HSE06 on r2SCAN geometries predicts that an In atom (neighbours O at 2.02, 2.03, 2.15, 2.32 and 2.42 Å; nearest metal In at 3.12 Å; 2.77 Å from the defect) at an O vacancy (charge +1; the missing O was bonded to 3 In and 1 Ga; nearest metals In at 2.1 Å, In at 2.3 Å, Ga at 2.7 Å, In at 2.8 Å and In at 3.6 Å) in amorphous phase of InGaZnO$_4$ (270 K/ps quench) (remark: a learned potential made the glass; it may ionize in a larger cell; this form is never the stable one in HSE06) has a s-projected atomic spin population (PAW sphere) of 0.008 electrons, a p-orbital spin population in the atom's PAW sphere of -0.001 electrons and a local d spin magnetization in the PAW sphere of 0.000 electrons.